* amorphous SiO2 with 4.1 OH per nm², surface O atom (bonded to Si; accepting an H bond from N, accepting an H bond from O; 0.4 Å below the adsorbate-free surface's top heavy atom) beside reacted trimethyl(pyrrolidino)silane (turned into C7H18NSi (with H from the slab, with no bond to the surface)), coverage 0.69 per nm²: r2SCAN+rVV10 (remark: one small patch, and a learned potential made the glass; the surface is metastable, as it has a lower form; other products may be lower) bond distance R(O–Si) 1.58 Å, H···A distance as acceptor A in O–H···A 1.70 Å, H···A distance as acceptor A in N–H···A 1.46 Å